Within r²SCAN, Rh3 Si1 in Pmma is found to have a formation energy of -0.31 eV per atom.